| formula | case | method | remark | aluminum-27 A-tensor principal value closest to zero [MHz] | principal ²⁷Al hyperfine coupling of second-largest magnitude [MHz] | largest-magnitude principal value of the ²⁷Al hyperfine tensor [MHz] |
|---|---|---|---|---|---|---|
| aluminum nitride (AlN) | Na_Al, charge +1, spin 3/2, about C3v symmetry, nucleus: Al with 4 N at 1.87 to 1.88 Å, 1.88 Å from the atom with the most spin, mean of 6 alike | HSE06 | the isotropic part lacks core polarization | -8.53 | -9.41 | -9.53 |